DFT results

Hf$_2$RuGe (P2$_1$/m) was studied in SevenNet-0 (machine-learned potential), where its bulk modulus equals 123 GPa.
Sc$_3$CoAg$_2$ (Cmmm) (+2.4% biaxial strain in the (001) plane) was studied in PET-OMat-S (machine-learned potential), where its ΔE vs. the undeformed cell equals 5.376 meV/atom and its average of the two in-plane principal stresses (tension taken as positive) equals 1.856 GPa.
CoSn (C2/m) was studied in HSE06, where its V/N equals 15.9 Å3/atom.
Cd3HgS2Te2 (R3m) was studied in PBEsol, where its V/N equals 29.3 Å3/atom.
Within r2SCAN, InGaAl4Sb4P2 (Cm) is found to have an electron effective mass of 0.12 m0.
Within r2SCAN+D3(BJ), BiOF (P3m1) (remark: doubtful: two programs disagree under rev-vdW-DF2) is found to have a c lattice constant of 4.196 Å.
Within PBEsol, VWB$_4$ (Pmmm) is found to have a formation energy per atom of -0.48 eV per atom.
Fe$_2$Mn (C2/m) was studied in PBEsol, where its minimum distance from Mn to its nearest neighbors equals 2.441 Å and its maximum distance from Mn to its first-shell neighbors equals 2.457 Å.
Within r2SCAN, FePd7 (Fm-3m) (+2.25% biaxial strain in the (110) plane, other dimensions held) is found to have a N(E) within ~0.2 eV of E$_F$ of 1.076 states/eV per atom, a spin polarization near the Fermi level of -61.27 %, a highest spin moment of any atom of 3.671 Bohr magnetons, a m$_L$ (most magnetic element) of 0.069 Bohr magnetons, a ΔE vs. the undeformed cell of 18.02 meV/atom and an average of the two in-plane principal stresses (tension taken as positive) of 8.158 GPa.
InB$_3$N$_3$P (Amm2) was studied in PBEsol, where its V/N equals 14.2 Å3/atom.
Within PBEsol, Rh7Cd (Fm-3m) is found to have a V/N of 14.0 Å3/atom.
Within r2SCAN, Zr$_2$FeSi$_3$ (P6$_3$/mmc) is found to have a lowest Γ-point phonon frequency excluding acoustic modes (imaginary reported as negative) of 138.4 cm^-1.
Zn$_2$HgS$_2$Te (I$\bar{4}$m2) (at 1.5 GPa) was studied in HSE06, where its calculated energy band gap equals 1.40 eV.
Within PET-OMat-S (machine-learned potential), Ba6MgLi (I4/mmm) is found to have a V/N of 53.3 Å3/atom.
Within MACE-MPA-0 (machine-learned potential), RbScGaF7 (Amm2) (+2.4% uniaxial strain along [001]) is found to have a V/N of 14.3 Å3/atom.
Mn$_2$FeSn$_3$ (Cmmm) was studied in r2SCAN (remark: doubtful), where its formation energy per atom equals -0.02 eV per atom.